We ran DFT-PBEsol on Ta2V2Cr7FeMo4 (I-42m) and found that its ΔEf is 0.05 eV per atom.